Computed values

Formula; Space group; Case; Theory; Remark; Result
AuGa; -; (10-10)-oriented film, thickness ≈ 10 Å, In substituted for the outermost Ga; r²SCAN; -; vacuum work function 4.13 eV
tetragonal FeNi5(1 1 0) slab; P4/mmm, tetragonal; 10.4-Å-thick slab; GGA-PBEsol; -; vacuum work function 4.94 eV
orthorhombic Pb3S4Sr; Cmmm, orthorhombic; Sb dopant on a S site (Sb_{S}) (next to 5 Pb and 1 Sr), 1 of 16 replaced; r²SCAN+rVV10; doubtful; "total magnetization of the cell 0.407 μB; maximum local spin moment 0.142 μB"
rhombohedral Cl6Li2RbY; R-3, rhombohedral; neutral missing Y atom (v_{Y}), 40-atom supercell; HSE12s; -; "calculated largest E_g near the Fermi energy 4.923 eV; calculated HOMO-LUMO gap 0.795 eV; total magnetization of the cell 3 μB; maximum local spin moment 0.432 μB"
triclinic Ge5Nb4Pt5; P1, triclinic; neutral missing Ge atom (v_{Ge}) (4-fold site), 28-atom supercell; HSE06; -; "calculated largest E_g near the Fermi energy 0.626 eV; calculated HOMO-LUMO gap 0.000 eV"
trigonal Al2Cu8NiRu; P3m1, trigonal; neutral Ru-on-Cu antisite defect (Ru_{Cu}) (site 8 of 8), 36-atom supercell; r²SCAN; -; largest atomic shift in the host crystal 0.186 Å
chalcopyrite BCuSe2; -; -; r²SCAN; -; "lattice parameter along the a axis 5.290 Å; length of lattice vector c 9.664 Å"
tetragonal Ga3LaPt(1 0 0) slab; I4mm, tetragonal; 10.8-Å-thick slab; r²SCAN; -; vacuum work function 4.05 eV
Al5V; -; (10-10)-oriented film, approximately 13 Å in thickness, {11-20}-oriented with respect to the parent hexagonal axes; r²SCAN; doubtful; vacuum work function 3.87 eV
orthorhombic BPtV; Cmcm, orthorhombic; -; r²SCAN; -; formation enthalpy -0.67 eV per atom
triclinic MoN2Na4O2; P-1, triclinic; F dopant on an O site (F_{O}) (4-fold site), 1 of 8 replaced; r²SCAN+D3(BJ)-ATM; doubtful; calculated largest E_g near the Fermi energy 1.310 eV
orthorhombic C2Hf3N3Ti2; Imm2, orthorhombic; -; PET-OMat-S (machine-learned potential); without LO-TO splitting; ω_max(Γ) 635 cm^-1
tetragonal Au3V(1 0 0) slab; P4/nmm, tetragonal; 9.3-Å-thick slab; r²SCAN; -; vacuum work function 4.71 eV
monoclinic AgHg2InS4(0 1 0) slab; Cm, monoclinic; 6.2-Å-thick slab; HSE06; -; calculated band-gap energy 2.27 eV
triclinic Cd2Mg3S4Se2Zn; P1, triclinic; -; SCAN0; doubtful: it includes the strain energy of another functional's geometry; ΔE_mix vs. Cmc21 Mg2CdS2Se and Cmc21 Zn2CdS2Se 2.973 meV per atom
tetragonal AgBRh4Sc2Zn; I4mm, tetragonal; -; HISS; -; K_0 168 GPa
monoclinic Fe2Ni2PdPt2; C2/m, monoclinic; -; GGA-PBEsol; -; "DOS within ~0.2 eV of E_F 0.903 states/eV per atom; electron spin polarization in an energy window around E_F -50.63 %; maximum local spin moment 2.850 μB"
RbCrSe2; R3m; (11-20) surface, 3.8 Å film; BLYP; doubtful: it includes the strain energy of another functional's geometry; γ_surf 0.05 J/m^2
BaLaNO; R3m; (11-20) surface, 7.5 Å film; HSE06; -; γ_surf 0.74 J/m^2
AgIn2PTe2; I-4m2; -; PET-OMAD-S (machine-learned potential); -; K_0 50 GPa
rhombohedral As2CaCu4; R-3m, rhombohedral; Hg dopant on a Cu site (Hg_{Cu}) (next to 4 As and 6 Cu), 1 of 16 replaced; r²SCAN; doubtful; substitutional energy 1.29 eV
rhombohedral Cd3Se4Te4Zn5; R3m, rhombohedral; As dopant on a Se site (As_{Se}) (site 4 of 4), 1 of 12 replaced; BEEF-vdW; -; calculated HOMO-LUMO gap 0.000 eV
Ag3InAl2Se6; I-4; Cd substituting for Al (site 3 of 3), 1 in 4; HSE06; -; "calculated largest E_g near the Fermi energy 1.557 eV; calculated HOMO-LUMO gap 0.000 eV"
orthorhombic Ge4Ir5Sr2; Fmmm, orthorhombic; neutral missing Ir atom (v_{Ir}) (site 2 of 3), 33 atoms per supercell, pure elements as reference; PET-OMat-S (machine-learned potential); -; defect formation enthalpy ΔH_f 0.84 eV